Computed values

r2SCAN gives Fe2HoSi2 (space group I4/mmm, tetragonal) (remark: metallic, and in good metals electrons carry most of the heat) a B/G of 1.85, a speed of sound (longitudinal) of 5.66 km s⁻¹, a transverse speed of sound of 3.17 km s⁻¹, an average sound velocity of 3.53 km s⁻¹, a Debye characteristic temperature of 423 K and a lower limit of lattice thermal conductivity of 1.1 W m-1 K-1.